Calculated properties

| compound | system | functional | reaction enthalpy at 298 K [eV] |
|---|---|---|---|
| reaction Ni(acac)2(g) + 3 SiH2I2(g) → NiSi(s) + 2 SiI3OC(CH3)(CHC(CH3)(O))(g) + 3 H2(g) | acac: acetylacetonate | CCSD(T) with measured sublimation enthalpies and rev-vdW-DF2's formation energy of the solid | -2.44 |